Computed values

crystal; case; functional; remark; isotropic part of the ¹¹⁵In hyperfine tensor [MHz]; weakest principal hyperfine coupling to the indium-115 nucleus [MHz]; ¹¹⁵In HFCC (intermediate-magnitude principal component) [MHz]; largest-magnitude principal value of the ¹¹⁵In hyperfine tensor [MHz]
amorphous InGaZnO_x (In/Ga/Zn molar ratio 1/1/4); "In atom (neighbours O at 2.06, 2.08 and 2.08 Å; nearest metal In at 3.27 Å; 2.82 Å from the defect) with the most spin in its sphere at an O vacancy holding one H (charge 0; as H on metal; the missing O was bonded to 1 Ga and 2 Zn; nearest metals Ga at 1.9 Å, Zn at 2.0 Å, Zn at 2.3 Å, In at 2.8 Å and Zn at 3.5 Å)"; HSE06 on r²SCAN geometries; "not checked against measurements; a learned potential made the glass; it may ionize in a larger cell; this method's Ga and In couplings were 30 to 70% too small in two measured radicals; the isotropic part lacks core polarization; this form is never the stable one in HSE06"; 4961; 4863; 4868; 5152
low-density amorphous structure of InGaZnO4 at 5.53 grams per cubic centimetre; "In atom (neighbours O at 2.07, 2.10, 2.27, 2.39 and 2.44 Å; nearest metal Zn at 3.14 Å; 2.1 Å from the defect) with the most spin in its sphere at an O vacancy with one H 2.1 Å away (charge 0; as H on metal; the missing O was bonded to 2 In and 1 Zn; the metals nearest to the vacant site are In at 2.1 Å, In at 2.1 Å, Zn at 2.4 Å, Zn at 3.6 Å and Zn at 3.6 Å)"; r²SCAN; "not checked against measurements; a learned potential made the glass; the structure isn't a minimum in HSE06; it may ionize in a larger cell; this method's Ga and In couplings were 30 to 70% too small in two measured radicals; the isotropic part lacks core polarization; this form is never the stable one in HSE06"; 3338; 3276; 3280; 3460
amorphous indium-zinc oxide (5:1 In:Zn); "In atom (neighbours O at 2.06, 2.14, 2.18 and 2.24 Å; nearest metal In at 3.29 Å; 1.95 Å from the defect) with the most spin in its sphere at an O vacancy with one H 2.5 Å away (charge 0; as H on metal; the missing O was bonded to 3 In and 1 Zn; the metals nearest to the vacant site are In at 2.0 Å, In at 2.4 Å, In at 2.5 Å, In at 2.5 Å and Zn at 3.7 Å)"; LAK on r²SCAN geometries; "not checked against measurements; a learned potential made the glass; it may ionize in a larger cell; the isotropic part lacks core polarization; this form is never the stable one in HSE06"; 3497; 3402; 3407; 3682
amorphous InGaZnO_x (In/Ga/Zn molar ratio 2/3/1); "In atom (neighbours O at 2.04, 2.09, 2.09 and 2.20 Å; H at 2.08 Å; nearest metal In at 3.16 Å; 2.08 Å from the defect) at an O vacancy holding one H (charge 0; as H on metal; the missing O was bonded to 3 In; nearest metals In at 2.0 Å, In at 2.1 Å, Ga at 2.4 Å, In at 2.6 Å and Ga at 3.1 Å)"; LAK on r²SCAN geometries; "not checked against measurements; a learned potential made the glass; it may ionize in a larger cell; the isotropic part lacks core polarization; this form is never the stable one in HSE06"; 74.3; 69.8; 70.9; 82.0
amorphous InGaZnO_x (In/Ga/Zn molar ratio 2/1/2); "In atom (neighbours O at 2.07, 2.08, 2.15, 2.20 and 2.21 Å; nearest metal Zn at 2.97 Å; 7.35 Å from the defect) at an O vacancy holding one H (charge 0; as H on metal; the missing O was bonded to 2 Ga and 1 Zn; nearest metals Ga at 1.7 Å, Zn at 1.9 Å, Ga at 2.3 Å, Zn at 3.0 Å and In at 3.4 Å)"; HSE06 on r²SCAN geometries; "not checked against measurements; a learned potential made the glass; it may ionize in a larger cell; this method's Ga and In couplings were 30 to 70% too small in two measured radicals; the isotropic part lacks core polarization; this form is never the stable one in HSE06"; 57.4; 57.1; 57.3; 57.9
amorphous InGaZnO_x (In/Ga/Zn molar ratio 4/2/3); "In atom (neighbours O at 2.00, 2.11, 2.23 and 2.38 Å; H at 2.08 Å; nearest metal Zn at 2.88 Å; 2.03 Å from the defect) at an O vacancy holding one H (charge 0; as H on metal; the missing O was bonded to 3 In; nearest metals In at 2.0 Å, In at 2.0 Å, In at 2.3 Å, Zn at 2.8 Å and Zn at 3.0 Å)"; LAK on r²SCAN geometries; "not checked against measurements; a learned potential made the glass; it may ionize in a larger cell; the isotropic part lacks core polarization; this form is never the stable one in HSE06"; 231; 189; 199; 305
amorphous In-Ga-Zn oxide (In:Ga:Zn = 5:1:6); "In atom (neighbours O at 2.04, 2.08, 2.14, 2.20 and 2.27 Å; nearest metal Zn at 3.19 Å; 5.29 Å from the defect) at an O vacancy (charge +1; the missing O was bonded to 2 In and 2 Zn; nearest metals Zn at 2.1 Å, In at 2.1 Å, Zn at 2.2 Å, In at 2.3 Å and Ga at 3.7 Å)"; HSE06 on r²SCAN geometries; "not checked against measurements; a learned potential made the glass; the structure isn't a minimum in HSE06; it may ionize in a larger cell; this method's Ga and In couplings were 30 to 70% too small in two measured radicals; the isotropic part lacks core polarization; this form is never the stable one in HSE06"; 85.0; 84.0; 84.0; 88.0
amorphous InGaZnO_x (In/Ga/Zn molar ratio 1/3/2); "In atom (neighbours O at 2.10, 2.11, 2.11, 2.15 and 2.21 Å; nearest metal Ga at 3.04 Å; 4.73 Å from the defect) at an O vacancy holding one H (charge 0; as H on metal; the missing O was bonded to 1 In and 2 Ga; nearest metals Ga at 1.7 Å, In at 2.2 Å, Ga at 2.8 Å, Ga at 2.8 Å and Ga at 3.3 Å)"; r²SCAN; "not checked against measurements; a learned potential made the glass; this method's Ga and In couplings were 30 to 70% too small in two measured radicals; the isotropic part lacks core polarization; this form is never the stable one in HSE06"; 70.3; 68.9; 69.4; 72.7
amorphous InGaZnO_x (In/Ga/Zn molar ratio 1/3/6); "In atom (neighbours O at 2.05, 2.07, 2.16 and 2.18 Å; nearest metal Zn at 3.04 Å; 3.99 Å from the defect) at an O vacancy holding one H (charge 0; as H on metal; the missing O was bonded to 2 Ga and 2 Zn; nearest metals Ga at 1.8 Å, Ga at 2.1 Å, Zn at 2.5 Å, Zn at 2.9 Å and Zn at 2.9 Å)"; r²SCAN; "not checked against measurements; a learned potential made the glass; this method's Ga and In couplings were 30 to 70% too small in two measured radicals; the isotropic part lacks core polarization; this form is never the stable one in HSE06"; 461; 429; 437; 517
amorphous indium-gallium oxide (2:1 In:Ga); "In atom (neighbours O at 2.13, 2.14, 2.17, 2.20, 2.24 and 2.62 Å; nearest metal Ga at 3.01 Å; 4.86 Å from the defect) at an O vacancy holding one H (charge 0; as H on metal; the missing O was bonded to 2 In and 2 Ga; nearest metals Ga at 1.9 Å, Ga at 2.1 Å, In at 2.2 Å, In at 2.6 Å and Ga at 3.4 Å)"; LAK on r²SCAN geometries; "not checked against measurements; a learned potential made the glass; the structure isn't a minimum in HSE06; it may ionize in a larger cell; the isotropic part lacks core polarization; this form is never the stable one in HSE06"; 144; 141; 141; 150
amorphous InGaZnO_x (In/Ga/Zn molar ratio 1/2/1); "In atom (neighbours O at 2.09, 2.10, 2.11, 2.20 and 2.26 Å; nearest metal In at 3.24 Å; 5.76 Å from the defect) at an O vacancy holding one H (charge 0; as H on metal; the missing O was bonded to 2 Ga and 1 Zn; nearest metals Ga at 1.7 Å, Ga at 1.9 Å, Zn at 2.6 Å, Ga at 3.0 Å and Ga at 3.2 Å)"; HSE06 on r²SCAN geometries; "not checked against measurements; a learned potential made the glass; it may ionize in a larger cell; this method's Ga and In couplings were 30 to 70% too small in two measured radicals; the isotropic part lacks core polarization; this form is never the stable one in HSE06"; 160; 157; 157; 166
amorphous InGaZnO_x (In/Ga/Zn molar ratio 10/1/1); "In atom (neighbours O at 2.01, 2.05, 2.09 and 2.09 Å; nearest metal In at 3.27 Å; 6.77 Å from the defect) at an O vacancy holding one H (charge 0; as H on metal; the missing O was bonded to 2 In and 1 Ga; nearest metals Ga at 2.1 Å, In at 2.4 Å, In at 2.8 Å, In at 3.2 Å and In at 3.5 Å)"; r²SCAN; "not checked against measurements; a learned potential made the glass; it may ionize in a larger cell; this method's Ga and In couplings were 30 to 70% too small in two measured radicals; the isotropic part lacks core polarization; this form is never the stable one in HSE06"; 172; 167; 168; 181